First-principles data

crystal  space group  theory  bulk modulus [GPa]
Au2BaS2  I41/amd  r2SCAN  39